| Compound | Space group | Functional | Largest spin moment on one atom [μB] |
|---|---|---|---|
| HfVO4 | P-421m, tetragonal | HSEsol | 0.995 |
| beta-O | - | PBEsol+D3(BJ) | 0.626 |